Computed values

bare tungsten(110), reaction MoO2Cl2 → MoO2Cl* + Cl* at a full inhibitor layer of butanethiol (bound by BuSH → C4H9S* + ½ H2; 6.1 per nm²), cell footprint 1.48 nm²
functional: r2SCAN+rVV10
remark: the inhibitors move aside, over an unknown barrier
reacting Mo-Cl distance at the transition state: 3.19 Å
reacting Mo-W distance at the transition state: 2.72 Å
reacting Cl-W distance at the transition state: 2.55 Å

bare rhodium(111), reaction MoCl5 → MoCl4* + Cl* at a full inhibitor layer of (dimethylamino)trimethylsilane (bound by SiMe3(NMe2) → SiC5H14N* + ½ H2; 2.0 per nm²), cell footprint 0.99 nm²
functional: r2SCAN+rVV10
remark: an unconfirmed saddle; r2SCAN+rVV10's magnetism here may be an artefact; the inhibitors move aside, over an unknown barrier
reacting Mo-Cl distance at the transition state: 3.09 Å
reacting Mo-Rh distance at the transition state: 2.31 Å
reacting Cl-Rh distance at the transition state: 2.37 Å